Calculated properties

Crystal, Space group, Theory, Remark, Result
monoclinic CoGe, C2/m, r²SCAN + Boltzmann transport, this method missed its lab check, "electron mean free path at 295 K, as ρλ over the phonon-limited resistivity, xx, along a 6.49 nm; λ_yy at 295 K from ρλ divided by the phonon-limited resistivity, along b 9.81 nm; λ_zz at 295 K from ρλ/ρ_ph 5.12 nm; ⟨λ⟩_xx at 295 K, current-weighted, along the a axis 7.60 nm; electron MFP weighted by current contribution, yy component along b, T = 295 K 11.0 nm; electron MFP weighted by current contribution, zz component, T = 295 K 5.95 nm"
orthorhombic Lu2Ni2Al, "Immm, orthorhombic", PBEsol + Boltzmann transport, the same calculation in r2SCAN missed its lab check, "phonon-limited electron mean free path at 295 K along the a axis, calculated as ρλ divided by the phonon-limited resistivity 7.73 nm; phonon-limited electron mean free path at 295 K along the b axis, calculated as ρλ divided by the phonon-limited resistivity 5.61 nm; electron mean free path λ along c at 295 K, from the ρλ product and the phonon-limited resistivity 5.45 nm; current-weighted electron MFP along a at 295 K 8.31 nm; current-weighted average electronic mean free path in the b direction at 295 K 6.27 nm; current-weighted average electronic mean free path in the c direction at 295 K 6.07 nm"
LiIr3, Imm2, r²SCAN + Boltzmann transport, this method missed its lab check, "phonon-limited electron mean free path at 295 K along the a axis, calculated as ρλ divided by the phonon-limited resistivity 6.11 nm; phonon-limited electron mean free path at 295 K along the b axis, calculated as ρλ divided by the phonon-limited resistivity 4.79 nm; electron mean free path λ along c at 295 K, from the ρλ product and the phonon-limited resistivity 5.09 nm; current-weighted electron MFP along a at 295 K 6.99 nm; current-weighted average electronic mean free path in the b direction at 295 K 5.58 nm; current-weighted average electronic mean free path in the c direction at 295 K 5.59 nm"
CaAg2, Imma, RPBE + Boltzmann transport, the same calculation in r2SCAN missed its lab check, "phonon-limited electron mean free path at 295 K along the a axis, calculated as ρλ divided by the phonon-limited resistivity 20.7 nm; phonon-limited electron mean free path at 295 K along the b axis, calculated as ρλ divided by the phonon-limited resistivity 17.7 nm; electron mean free path λ along c at 295 K, from the ρλ product and the phonon-limited resistivity 19.0 nm; current-weighted electron MFP along a at 295 K 21.4 nm; current-weighted average electronic mean free path in the b direction at 295 K 19.6 nm; current-weighted average electronic mean free path in the c direction at 295 K 19.6 nm"